Computed values

- LiTiO(PO4) (Pnma), (001) surface, ending in half a plane of O over Ti, O, P, O, Li2O2, O, P, O, Ti and 4 O: DFT-r2SCAN outer atoms move out from slab middle (O) 0.01 Å